DFT results

[DFT-LDA] CrB-type ScGa(100) slab, t_film = 15.8 Å: calculated band gap = 0.00 eV